Calculated properties

RPBE run on a single Ta adatom at a B step (with a triangular microfacet) of Cu(111) (remark: the same calculation in r2SCAN+rVV10 missed its lab check on metal adatoms; the adatom is metastable, as it's lower once it enters or rearranges the surface; functionals disagree on its spin) finished: adsorption energy at the step's foot, from the free atom (negative if bound) = -4.614 eV
ωB97X-D3(BJ) run on gaseous PdMe2⁺, doublet, cation of: dimethylpalladium finished: Hirshfeld charge on the Pd atom = 0.83 e, Hirshfeld charge on each methyl ligand = 0.08 e, Hirshfeld spin population on the Pd atom = 0.62, Hirshfeld spin population on each methyl ligand = 0.19